First-principles data

[r²SCAN+rVV10] MgV2O4(OH)4 in C2, monoclinic: magnetic moment = 0.00 μ_B/atom
[r²SCAN+U] mcconnellite (copper(I) chromite): density = 5.60 g cm⁻³, formation energy with respect to competing phases = -59 meV/atom
[r²SCAN] HgGaO2 in P-1, triclinic: bulk modulus K = 85 GPa
[r²SCAN+rVV10] Ba4Te3 in I-43d, cubic: calculated band gap = 0.00 eV